low-density amorphous InGaZnO₄ (4.75 g/cm³), O atom (of a hydroxyl; neighbours Ga at 1.81 Å (which has 4 O), Zn at 1.96 Å (4 O); H at 1.034 Å; 1.03 Å from the defect) at interstitial H (charge +1; as a hydroxyl; nearest metals Ga at 2.2 Å, Zn at 2.3 Å, Zn at 2.4 Å, In at 3.1 Å and Ga at 3.1 Å); LAK with a full core hole on r2SCAN geometries (remark: such values missed their lab check; a learned potential made the glass; includes a lasting rearrangement of the glass); defect-induced shift of the same atom's O K-edge onset: 1.27 eV; change in oxygen K-edge X-ray absorption centroid energy from that of the same atom without the defect: 0.93 eV